Simulation summary

crystal; space group; case; functional; remark; CBM effective mass [mₑ]
perovskite potassium zinc fluoride; -; +2.4% biaxial strain in (110), no Poisson relaxation; DFT (r2SCAN); -; 0.46
C8H6Te2; P21/c; -; r2SCAN+rVV10; doubtful; 3.40
wurtzite magnesium telluride; -; shear strain of +5.4% between the [1-100] and [11-20] directions; r2SCAN+rVV10; -; 0.19
monoclinic ordered GaSe₀.₅S₀.₅; Cm, monoclinic; -; TASK; -; 0.34